Computed values

ZrS$_{2}$IBr (P-1) by r2SCAN+D3(BJ) -> volume 28.5 Å³ per atom
Sc$_{2}$Zn$_{3}$Si (Fmmm), neutral vacancy on the Sc sublattice (next to 2 Sc, 2 Si and 10 Zn), supercell size: 36 atoms by PBEsol -> electronic density of states near the Fermi level (within about 0.4 eV) 0.531 states/eV per atom
LiTiTe$_{2}$ (P-3m1), (11-20) facet, 9.7-Å-thick slab by r²SCAN (remark: doubtful) -> electron affinity 4.53 eV
Cs2NaScH6, (110) film, about 9 Å thick, with F for the outermost H by PBEsol -> distance between the outermost atomic planes 8.890 Å, d$_{NN}$ between a substituted site and the rest of the film 1.920 Å
Rb$_{4}$Cl$_{3}$Br (I4/mmm), S incorporated on the Cl sublattice (site 1 of 2), 1-in-15 replacement by HSE06 -> calculated width of the largest electronic gap close to E$_{F}$ 2.829 eV, calculated gap between the highest occupied and lowest unoccupied levels 1.893 eV, total spin moment m$_{s}$ of the cell 1 μ_B
Hf4ZrSe10 (C2/m), neutral Se vacancy (site 1 of 3), 45-atom cell by MS1 -> calculated width of the largest electronic gap close to E$_{F}$ 0.954 eV, calculated gap between the highest occupied and lowest unoccupied levels 0.000 eV
YScRhNi (F-43m), neutral antisite Sc on the Rh sublattice, 32-atom cell, chemical potentials of the pure elements by PBEsol -> ΔE$_{f}$ 2.66 eV
CsFeI$_{2}$Br (C2/m) by PBEsol -> formation energy per atom -0.96 eV atom⁻¹